Simulation summary

Task: estimate the r2SCAN result for a Ga atom (neighbours O at 1.81, 1.83 and 1.89 Å; nearest metal Zn at 2.72 Å; 2.3 Å from the defect) with the most spin in its sphere at an O vacancy (charge +1; the missing O was bonded to 1 In, 1 Ga and 2 Zn; nearest metals Zn at 2.2 Å, Ga at 2.3 Å, In at 2.5 Å, Zn at 2.7 Å and Zn at 2.9 Å) in a-In–Ga–Zn–O with cation ratio In:Ga:Zn = 1:1:2 (remark: a learned potential made the glass; this form is never the stable one in HSE06).
Answer: spin-up minus spin-down s-electron count in the atomic PAW sphere 0.083 electrons, α minus β p-electron population in the atom's PAW sphere 0.095 electrons and d spin density integrated over the atom's PAW sphere 0.010 electrons

Q: What does r2SCAN give for an In atom (neighbours O at 2.09, 2.11, 2.18, 2.24 and 2.31 Å; nearest metal Zn at 3.09 Å; 5.22 Å from the defect) at an O vacancy (charge +1; the missing O was bonded to 2 Ga and 2 Zn; nearest metals Ga at 1.8 Å, Ga at 1.9 Å, Zn at 2.5 Å, Zn at 2.7 Å and Zn at 3.3 Å) in a-In–Ga–Zn–O with cation ratio In:Ga:Zn = 1:1:4 (remark: a learned potential made the glass; it may ionize in a larger cell; this form is never the stable one in HSE06)?
A: The spin-up minus spin-down s-electron count in the atomic PAW sphere is 0.006 electrons, the α minus β p-electron population in the atom's PAW sphere is 0.002 electrons and the d spin density integrated over the atom's PAW sphere is 0.001 electrons.

Task: estimate the HSE06 on r²SCAN geometries result for a Zn atom (neighbours O at 1.95, 1.97, 2.11 and 2.14 Å; nearest metal Zn at 2.74 Å; 2.6 Å from the defect) at an O vacancy (charge +1; the missing O was bonded to 1 Ga and 2 Zn; nearest metals Zn at 1.8 Å, Zn at 2.6 Å, Ga at 3.5 Å, Zn at 3.6 Å and Zn at 3.6 Å) in amorphous InGaZnO₄ (remark: a learned potential made the glass; it may ionize in a larger cell; this form is never the stable one in HSE06).
Answer: spin-up minus spin-down s-electron count in the atomic PAW sphere 0.022 electrons, α minus β p-electron population in the atom's PAW sphere 0.026 electrons and d spin density integrated over the atom's PAW sphere 0.019 electrons

Q: What does HSE06 on r²SCAN geometries give for a Zn atom (neighbours O at 1.82 and 1.97 Å; nearest metal Ga at 2.58 Å; 1.52 Å from the defect) with the most spin in its sphere at an O vacancy (charge +1; the missing O was bonded to 1 Ga and 2 Zn; nearest metals Zn at 1.5 Å, Ga at 2.0 Å, Zn at 2.8 Å, Ga at 3.0 Å and Zn at 3.1 Å) in gallium zinc oxide (amorphous, 2 Ga per 1 Zn) (remark: a learned potential made the glass; this form is never the stable one in HSE06)?
A: The spin-up minus spin-down s-electron count in the atomic PAW sphere is 0.090 electrons, the α minus β p-electron population in the atom's PAW sphere is 0.073 electrons and the d spin density integrated over the atom's PAW sphere is 0.016 electrons.

Task: estimate the HSE06 on r²SCAN geometries result for an O atom (neighbours Zn at 1.95 Å (which has 4 O), Zn at 1.96 Å (4 O), Zn at 1.97 Å (5 O), Zn at 2.08 Å (5 O); 2.37 Å from the defect) at interstitial H (charge 0; as H on metal; nearest metals Zn at 1.9 Å, Zn at 1.9 Å, Zn at 2.8 Å, Ga at 2.9 Å and Ga at 3.4 Å) in gallium zinc oxide (amorphous, 1 Ga per 2 Zn) (remark: a learned potential made the glass; the structure isn't a minimum in HSE06; this form is never the stable one in HSE06).
Answer: spin-up minus spin-down s-electron count in the atomic PAW sphere 0.007 electrons and α minus β p-electron population in the atom's PAW sphere 0.163 electrons

Q: What does r2SCAN give for a Ga atom (neighbours O at 1.80, 1.87 and 1.92 Å; H at 1.58 Å; nearest metal Zn at 2.93 Å; 1.58 Å from the defect) at an O vacancy holding one H (charge 0; as H on metal; the missing O was bonded to 3 In and 1 Ga; nearest metals Ga at 2.2 Å, In at 2.4 Å, In at 2.5 Å, In at 2.6 Å and Zn at 3.1 Å) in a-In–Ga–Zn–O with cation ratio In:Ga:Zn = 1:2:1 (remark: a learned potential made the glass; it may ionize in a larger cell; this form is never the stable one in HSE06)?
A: The spin-up minus spin-down s-electron count in the atomic PAW sphere is 0.003 electrons, the α minus β p-electron population in the atom's PAW sphere is 0.008 electrons and the d spin density integrated over the atom's PAW sphere is 0.001 electrons.

Task: estimate the HSE06 on r²SCAN geometries result for an H atom (neighbours Ga at 1.65 Å (which has 4 O), Ga at 2.05 Å (5 O); nearest O at 2.52 and 2.62 Å) at an O vacancy holding one H (charge 0; as H on metal; the missing O was bonded to 3 Ga; nearest metals Ga at 1.8 Å, Ga at 2.0 Å, Ga at 2.7 Å, Ga at 3.1 Å and Ga at 3.4 Å) in indium gallium oxide (amorphous, 1 In per 5 Ga) (remark: a learned potential made the glass; this form is never the stable one in HSE06).
Answer: spin-up minus spin-down s-electron count in the atomic PAW sphere 0.001 electrons

Q: What does LAK on r²SCAN geometries give for an O atom (neighbours Ga at 1.82 Å (which has 3 O), Ga at 1.87 Å (4 O), Ga at 1.99 Å (5 O); 3.69 Å from the defect) at interstitial H (charge 0; as a hydroxyl; nearest metals Ga at 2.2 Å, Ga at 2.6 Å, Ga at 2.7 Å, Ga at 2.7 Å and Ga at 2.7 Å) in amorphous Ga₂O₃ (remark: a learned potential made the glass; this form is never the stable one in HSE06)?
A: The spin-up minus spin-down s-electron count in the atomic PAW sphere is 0.007 electrons and the α minus β p-electron population in the atom's PAW sphere is 0.055 electrons.

Q: What does LAK on r²SCAN geometries give for a Zn atom (neighbours O at 1.88, 1.92, 2.00 and 2.00 Å; nearest metal Ga at 2.81 Å; 4.59 Å from the defect) at an O vacancy (charge +1; the missing O was bonded to 2 Ga and 1 Zn; nearest metals Ga at 1.6 Å, Ga at 1.8 Å, Zn at 2.5 Å, Ga at 3.4 Å and Zn at 3.5 Å) in amorphous In-Ga-Zn oxide (In:Ga:Zn = 1:3:6) (remark: a learned potential made the glass; this form is never the stable one in HSE06)?
A: The spin-up minus spin-down s-electron count in the atomic PAW sphere is 0.001 electrons, the α minus β p-electron population in the atom's PAW sphere is 0.003 electrons and the d spin density integrated over the atom's PAW sphere is 0.003 electrons.

Q: What does r2SCAN give for a Zn atom (neighbours O at 1.95, 1.99, 2.04 and 2.09 Å; nearest metal Zn at 2.80 Å; 2.08 Å from the defect) at an O vacancy (charge +1; the missing O was bonded to 2 In and 1 Zn; nearest metals In at 2.0 Å, Zn at 2.1 Å, In at 2.2 Å, In at 3.1 Å and In at 3.3 Å) in amorphous In-Zn oxide (In:Zn = 1:1) (remark: a learned potential made the glass; it may ionize in a larger cell; this form is never the stable one in HSE06)?
A: The spin-up minus spin-down s-electron count in the atomic PAW sphere is 0.004 electrons, the α minus β p-electron population in the atom's PAW sphere is 0.006 electrons and the d spin density integrated over the atom's PAW sphere is 0.006 electrons.

Task: estimate the r2SCAN result for an In atom (neighbours O at 2.06, 2.08, 2.15, 2.18 and 2.40 Å; nearest metal Zn at 3.03 Å; 3.04 Å from the defect) at interstitial H (charge 0; as H on metal; nearest metals Zn at 2.2 Å, In at 2.5 Å, In at 2.6 Å, In at 2.9 Å and Zn at 3.0 Å) in indium zinc oxide (amorphous, 1 In per 2 Zn) (remark: a learned potential made the glass; the structure isn't a minimum in HSE06; this form is never the stable one in HSE06).
Answer: spin-up minus spin-down s-electron count in the atomic PAW sphere -0.001 electrons, α minus β p-electron population in the atom's PAW sphere -0.001 electrons and d spin density integrated over the atom's PAW sphere 0.000 electrons

Task: estimate the LAK on r²SCAN geometries result for an In atom (neighbours O at 2.09, 2.10, 2.11, 2.17 and 2.21 Å; nearest metal Ga at 3.07 Å; 2.34 Å from the defect) at an O vacancy (charge +1; the missing O was bonded to 4 In; nearest metals In at 1.9 Å, In at 2.1 Å, In at 2.3 Å, In at 2.5 Å and Ga at 3.4 Å) in indium gallium oxide (amorphous, 2 In per 1 Ga) (remark: a learned potential made the glass; it may ionize in a larger cell; this form is never the stable one in HSE06).
Answer: spin-up minus spin-down s-electron count in the atomic PAW sphere 0.008 electrons, α minus β p-electron population in the atom's PAW sphere 0.002 electrons and d spin density integrated over the atom's PAW sphere 0.004 electrons

Q: What does LAK on r²SCAN geometries give for an In atom (neighbours O at 2.05, 2.07, 2.10, 2.13 and 2.32 Å; nearest metal In at 3.20 Å; 4.96 Å from the defect) at an O vacancy holding one H (charge 0; as H on metal; the missing O was bonded to 2 Ga and 1 Zn; nearest metals Ga at 1.7 Å, Ga at 1.8 Å, Zn at 2.0 Å, Ga at 3.5 Å and Zn at 3.6 Å) in a-In–Ga–Zn–O with cation ratio In:Ga:Zn = 1:3:2 (remark: a learned potential made the glass; this form is never the stable one in HSE06)?
A: The spin-up minus spin-down s-electron count in the atomic PAW sphere is 0.002 electrons, the α minus β p-electron population in the atom's PAW sphere is 0.003 electrons and the d spin density integrated over the atom's PAW sphere is 0.001 electrons.

Q: What does HSE06 on r²SCAN geometries give for a Zn atom (neighbours O at 1.90, 2.01, 2.01 and 2.07 Å; nearest metal Zn at 2.96 Å; 4.96 Å from the defect) at an O vacancy (charge +1; the missing O was bonded to 2 In and 2 Zn; nearest metals Zn at 2.0 Å, In at 2.1 Å, In at 2.4 Å, Zn at 2.8 Å and In at 3.4 Å) in a-In–Ga–Zn–O with cation ratio In:Ga:Zn = 2:1:3 (remark: a learned potential made the glass; it may ionize in a larger cell; this form is never the stable one in HSE06)?
A: The spin-up minus spin-down s-electron count in the atomic PAW sphere is 0.005 electrons, the α minus β p-electron population in the atom's PAW sphere is 0.004 electrons and the d spin density integrated over the atom's PAW sphere is 0.000 electrons.

Q: What does HSE06 on r²SCAN geometries give for a Zn atom (neighbours O at 1.93, 2.01, 2.03 and 2.07 Å; H at 2.02 Å; nearest metal Zn at 2.86 Å; 2.02 Å from the defect) at interstitial H (charge 0; as H on metal; nearest metals Zn at 1.7 Å, Zn at 2.0 Å, Zn at 2.0 Å, Zn at 2.7 Å and Zn at 3.1 Å) in indium zinc oxide (amorphous, 1 In per 3 Zn) (remark: a learned potential made the glass; the structure isn't a minimum in HSE06; this form is never the stable one in HSE06)?
A: The spin-up minus spin-down s-electron count in the atomic PAW sphere is -0.006 electrons, the α minus β p-electron population in the atom's PAW sphere is -0.004 electrons and the d spin density integrated over the atom's PAW sphere is 0.016 electrons.

Q: What does LAK on r²SCAN geometries give for a Ga atom (neighbours O at 1.83, 1.87, 1.90 and 2.07 Å; nearest metal Zn at 2.88 Å; 1.73 Å from the defect) at an O vacancy (charge +1; the missing O was bonded to 1 In, 1 Ga and 1 Zn; nearest metals Ga at 1.7 Å, Zn at 1.9 Å, In at 2.1 Å, Zn at 3.3 Å and In at 3.4 Å) in a-In–Ga–Zn–O with cation ratio In:Ga:Zn = 2:1:2 (remark: a learned potential made the glass; this form is never the stable one in HSE06)?
A: The spin-up minus spin-down s-electron count in the atomic PAW sphere is 0.032 electrons, the α minus β p-electron population in the atom's PAW sphere is 0.040 electrons and the d spin density integrated over the atom's PAW sphere is 0.009 electrons.

Q: What does r2SCAN give for an H atom (neighbours Zn at 1.68 Å (which has 3 O), Zn at 1.79 Å (4 O); nearest O at 2.58 and 2.59 Å) at interstitial H (charge 0; as H on metal; nearest metals Zn at 1.7 Å, Zn at 1.8 Å, Zn at 3.0 Å, In at 3.6 Å and In at 3.7 Å) in a-In–Ga–Zn–O with cation ratio In:Ga:Zn = 3:1:2 (remark: a learned potential made the glass; the structure isn't a minimum in HSE06; this form is never the stable one in HSE06)?
A: The spin-up minus spin-down s-electron count in the atomic PAW sphere is 0.085 electrons.

Task: estimate the HSE06 on r²SCAN geometries result for an O atom (neighbours Zn at 2.00 Å (which has 4 O), In at 2.09 Å (4 O), In at 2.15 Å (4 O), In at 2.64 Å (6 O); 2.75 Å from the defect) at an O vacancy (charge +1; the missing O was bonded to 4 In; nearest metals In at 2.2 Å, In at 2.3 Å, In at 2.4 Å and In at 2.7 Å) in a-In–Ga–Zn–O with cation ratio In:Ga:Zn = 10:1:1 (remark: a learned potential made the glass; it may ionize in a larger cell; this form is never the stable one in HSE06).
Answer: spin-up minus spin-down s-electron count in the atomic PAW sphere 0.008 electrons and α minus β p-electron population in the atom's PAW sphere 0.040 electrons

Task: estimate the r2SCAN result for an In atom (neighbours O at 2.11, 2.13, 2.14, 2.21 and 2.27 Å; nearest metal Ga at 3.29 Å; 4.88 Å from the defect) at an O vacancy (charge +1; the missing O was bonded to 4 In; nearest metals In at 1.9 Å, In at 2.3 Å, In at 2.5 Å, In at 2.7 Å and In at 3.6 Å) in a-In–Ga–Zn–O with cation ratio In:Ga:Zn = 2:1:1 (remark: a learned potential made the glass; this form is never the stable one in HSE06).
Answer: spin-up minus spin-down s-electron count in the atomic PAW sphere 0.002 electrons, α minus β p-electron population in the atom's PAW sphere 0.001 electrons and d spin density integrated over the atom's PAW sphere 0.001 electrons

Task: estimate the LAK on r²SCAN geometries result for an In atom (neighbours O at 2.10, 2.12, 2.16, 2.18 and 2.41 Å; nearest metal In at 3.27 Å; 3.98 Å from the defect) at an O vacancy (charge +1; the missing O was bonded to 4 In; nearest metals In at 1.7 Å, In at 2.4 Å, In at 2.5 Å, In at 2.8 Å and Zn at 3.6 Å) in indium zinc oxide (amorphous, 2 In per 1 Zn) (remark: a learned potential made the glass; it may ionize in a larger cell; this form is never the stable one in HSE06).
Answer: spin-up minus spin-down s-electron count in the atomic PAW sphere 0.002 electrons, α minus β p-electron population in the atom's PAW sphere -0.001 electrons and d spin density integrated over the atom's PAW sphere 0.003 electrons

Q: What does LAK on r²SCAN geometries give for a Zn atom (neighbours O at 1.95, 2.00, 2.01 and 2.03 Å; nearest metal Zn at 2.71 Å; 4.12 Å from the defect) at an O vacancy (charge +1; the missing O was bonded to 1 In and 2 Ga; nearest metals Ga at 1.8 Å, In at 2.1 Å, Ga at 2.6 Å, Ga at 3.4 Å and Ga at 3.7 Å) in amorphous In-Ga-Zn oxide (In:Ga:Zn = 2:3:1) (remark: a learned potential made the glass; this form is never the stable one in HSE06)?
A: The spin-up minus spin-down s-electron count in the atomic PAW sphere is 0.003 electrons, the α minus β p-electron population in the atom's PAW sphere is 0.001 electrons and the d spin density integrated over the atom's PAW sphere is 0.000 electrons.

Task: estimate the r2SCAN result for a Ga atom (neighbours O at 1.84, 1.86, 1.86 and 1.86 Å; nearest metal Ga at 2.75 Å; 4.21 Å from the defect) at an O vacancy holding one H (charge 0; as H on metal; the missing O was bonded to 3 Ga; nearest metals Ga at 1.6 Å, Ga at 1.7 Å, Ga at 1.9 Å, Zn at 3.2 Å and Ga at 3.3 Å) in amorphous Ga-Zn oxide (Ga:Zn = 5:1) (remark: a learned potential made the glass; this form is never the stable one in HSE06).
Answer: spin-up minus spin-down s-electron count in the atomic PAW sphere 0.004 electrons, α minus β p-electron population in the atom's PAW sphere 0.003 electrons and d spin density integrated over the atom's PAW sphere 0.000 electrons

Q: What does LAK on r²SCAN geometries give for an O atom (neighbours Ga at 1.94 Å (which has 4 O), Ga at 2.00 Å (4 O), Ga at 2.01 Å (4 O); 1.81 Å from the defect) at an O vacancy (charge +1; the missing O was bonded to 3 Ga; nearest metals Ga at 1.8 Å, Ga at 2.0 Å, Ga at 2.2 Å, Zn at 2.9 Å and Ga at 2.9 Å) in a-In–Ga–Zn–O with cation ratio In:Ga:Zn = 1:4:1 (remark: a learned potential made the glass; it may ionize in a larger cell; this form is never the stable one in HSE06)?
A: The spin-up minus spin-down s-electron count in the atomic PAW sphere is 0.012 electrons and the α minus β p-electron population in the atom's PAW sphere is 0.036 electrons.

Task: estimate the LAK on r²SCAN geometries result for an In atom (neighbours O at 2.04, 2.06, 2.12 and 2.21 Å; H at 1.89 Å; nearest metal Zn at 3.01 Å; 1.89 Å from the defect) at interstitial H (charge 0; as H on metal; nearest metals Zn at 1.7 Å, In at 1.9 Å, In at 3.4 Å, In at 3.5 Å and Zn at 3.6 Å) in a-In–Ga–Zn–O with cation ratio In:Ga:Zn = 3:1:1 (remark: a learned potential made the glass; the structure isn't a minimum in HSE06; this form is never the stable one in HSE06).
Answer: spin-up minus spin-down s-electron count in the atomic PAW sphere -0.001 electrons, α minus β p-electron population in the atom's PAW sphere 0.010 electrons and d spin density integrated over the atom's PAW sphere 0.014 electrons

Q: What does HSE06 on r²SCAN geometries give for an H atom (neighbours Ga at 1.61 Å (which has 3 O), Zn at 1.68 Å (3 O); nearest O at 2.57 and 2.73 Å) at an O vacancy holding one H (charge 0; as H on metal; the missing O was bonded to 2 Ga and 1 Zn; nearest metals Ga at 1.6 Å, Ga at 2.0 Å, Zn at 2.2 Å, Ga at 3.3 Å and Ga at 3.5 Å) in gallium zinc oxide (amorphous, 1 Ga per 1 Zn) (remark: a learned potential made the glass; it may ionize in a larger cell; this form is never the stable one in HSE06)?
A: The spin-up minus spin-down s-electron count in the atomic PAW sphere is 0.019 electrons.

Q: What does LAK on r²SCAN geometries give for an In atom (neighbours O at 2.11, 2.16, 2.17, 2.18 and 2.21 Å; H at 2.00 Å; nearest metal Ga at 3.06 Å; 1.97 Å from the defect) at an O vacancy holding one H (charge 0; as H on metal; the missing O was bonded to 2 In and 1 Ga; nearest metals Ga at 1.9 Å, In at 2.0 Å, In at 2.3 Å, Ga at 3.3 Å and Zn at 3.4 Å) in amorphous In-Ga-Zn oxide (In:Ga:Zn = 3:2:1) (remark: a learned potential made the glass; it may ionize in a larger cell; this form is never the stable one in HSE06)?
A: The spin-up minus spin-down s-electron count in the atomic PAW sphere is 0.007 electrons, the α minus β p-electron population in the atom's PAW sphere is 0.012 electrons and the d spin density integrated over the atom's PAW sphere is 0.004 electrons.

Task: estimate the r2SCAN result for an In atom (neighbours O at 2.15, 2.16, 2.19, 2.22 and 2.25 Å; nearest metal Ga at 3.20 Å; 4.97 Å from the defect) at an O vacancy (charge +1; the missing O was bonded to 2 In and 1 Ga; nearest metals In at 1.9 Å, In at 2.0 Å, Ga at 2.3 Å, Ga at 3.6 Å and Ga at 3.6 Å) in indium gallium oxide (amorphous, 1 In per 1 Ga) (remark: a learned potential made the glass; this form is never the stable one in HSE06).
Answer: spin-up minus spin-down s-electron count in the atomic PAW sphere 0.003 electrons, α minus β p-electron population in the atom's PAW sphere 0.001 electrons and d spin density integrated over the atom's PAW sphere 0.000 electrons

Task: estimate the r2SCAN result for an O atom (neighbours Zn at 2.03 Å (which has 4 O), In at 2.14 Å (3 O), In at 2.17 Å (5 O), In at 2.21 Å (6 O); 3.26 Å from the defect) at an O vacancy holding one H (charge 0; as H on metal; the missing O was bonded to 2 In and 2 Zn; nearest metals In at 2.0 Å, Zn at 2.0 Å, In at 2.2 Å, Zn at 2.7 Å and Ga at 3.6 Å) in a-In–Ga–Zn–O with cation ratio In:Ga:Zn = 5:1:6 (remark: a learned potential made the glass; this form is never the stable one in HSE06).
Answer: spin-up minus spin-down s-electron count in the atomic PAW sphere 0.005 electrons and α minus β p-electron population in the atom's PAW sphere 0.044 electrons